Computed values

triclinic Sr15Cu8GaIr8O48 in P1; r2SCAN+U; D_calc 7.05 g/cc; E_compound − E_competing phases 27 meV/atom